r2SCAN gives Cs4YF7 (C2/m, monoclinic) an electron effective mass of 0.59 m_0. GW (G0W0 from r²SCAN) predicts that Sr3Ga3Ge2SbO14 (P321, trigonal) has a calculated minimum vertical gap between the valence and conduction bands of 6.02 eV, a Z_VBM of 0.78, a QP weight at the CBM of 0.84, a calculated band gap in the presence of spin-orbit coupling of 5.94 eV and a calculated minimum direct band gap with spin-orbit coupling of 6.03 eV. r2SCAN gives Mg3In5 (Cm, monoclinic) a Drude plasma frequency of 5.16 eV, a root-mean-square Fermi velocity of 8.18 ×10⁵ m/s, a ρ_0 × λ of 16.0 ×10⁻¹⁶ Ω m², a plasma frequency along the direction where it is lowest of 4.63 eV, a maximum plasma energy ħω_p of 5.89 eV and a ρ × λ (best axis) of 12.6 ×10⁻¹⁶ Ω m². r2SCAN predicts that SrPd2As2 (I4/mmm) has an average Sr Bader charge of 1.45 e, an average Pd Bader charge of -0.37 e and an average As Bader charge of -0.35 e. r2SCAN predicts that barium iodate (C2/c, monoclinic) has a first-neighbor distance r(I–O) of 1.81 Å and a first-neighbor distance r(Ba–O) of 2.76 Å. r²SCAN+rVV10 predicts that C8H20N2O9 (C2/c) has a mean C Bader volume of 7.2 Å3, a mean H Bader volume of 4.5 Å3, a mean O Bader volume of 16.8 Å3 and a mean N Bader volume of 12.9 Å3. r²SCAN+U predicts that AgNi(SO4)F (P-1, triclinic) has a volume per atom of 11.8 Å3/atom. r2SCAN predicts that NiCuAs2 (P-3m1, trigonal) has a Cu NQCC (absolute value) of 18.3 MHz, a frequency of the uppermost Cu NQR line of 9.16 MHz, an electric field gradient V_zz at As of 4.74 ×10²¹ V/m², an arsenic electric field gradient (EFG) asymmetry parameter of 0.00, an As NQCC (absolute value) of 35.7 MHz and a frequency of the uppermost As NQR line of 17.8 MHz. r²SCAN+U predicts that Li8Mn2Pa2O11 (P1, triclinic) has a shear elastic modulus of 39.9 GPa, a tensile modulus of 101 GPa, a negative ratio of transverse to axial strain of 0.27, a density ρ of 5.22 g/cm³, a bulk modulus of 70.7 GPa and an elastic anisotropy (universal index) of 1.0. r2SCAN gives nickel bismuthide (Cmcm, orthorhombic) (remark: metallic, and in good metals electrons carry most of the heat) a Pugh's ratio B/G of 3.07, a longitudinal speed of sound of 3.42 km s⁻¹, a shear sound velocity of 1.63 km s⁻¹, an average speed of sound of 1.83 km s⁻¹, a Debye temperature (Θ_D) of 205 K and a minimum phonon thermal conductivity of 0.53 W m-1 K-1. r2SCAN predicts that cupric tungstate (P-1, triclinic) has an absolute local spin moment on Cu including SOC of 0.66 Bohr magnetons. r2SCAN predicts that X1-gadolinium orthosilicate has a 44 component of the elastic stiffness tensor in Voigt notation of 81.4 GPa, a 55 component of the elastic stiffness tensor in Voigt notation of 70.4 GPa, a 66 component of the elastic stiffness tensor in Voigt notation of 78.8 GPa, a 15 component of the elastic stiffness tensor in Voigt notation of -1.1 GPa, a 25 component of the elastic stiffness tensor in Voigt notation of 13.9 GPa and a 35 component of the elastic stiffness tensor in Voigt notation of -10.3 GPa.